First-principles data

Crystal; System; Method; Remark; Result
amorphous SiO2 with 4.1 OH per nm²; reaction O-H* + HfCp2Me2 → O-Hf(C5H5)Me2* + CpH (HfCp2Me2 = bis(cyclopentadienyl)dimethylhafnium), 1.45 nm² cell; rev-vdW-DF2//r2SCAN+rVV10; "r2SCAN+rVV10 missed its lab check on barriers; one patch of a glass that a learned potential made; the saddle may be that of another motion; the slab has a lower form"; "transition-state energy relative to the adsorbed state 1.54 eV; saddle-point energy relative to the isolated reactants 0.46 eV"
Si(111), with one H on each top Si atom; etch step (*Si)GeH3 + HF(g) → *SiH + GeH3F(g) (HF breaking the last Ge-Si back bond), 1.15 nm² cell; r2SCAN+rVV10; this method missed its lab check on barriers; "intrinsic barrier from the adsorbed state 1.86 eV; ΔETS (relative to the separated reactants) 1.70 eV; ETS − E_products(ads) 1.85 eV"
otherwise bare Si(001)-2×1 surface with rebonded SB-type steps; reaction H* + H* → H2(g) (recombinative desorption) at two neighbouring rebonded atoms at a step's foot (Si-H and Ge-H), 4.73 nm² surface cell; r2SCAN+rVV10; "this method missed its lab check on barriers; a structure isn't fully relaxed; the steps were kept buckled, though a level form with spins is lower in some methods"; "E_act 1.85 eV; barrier for the back reaction of the adsorbed products 0.13 eV"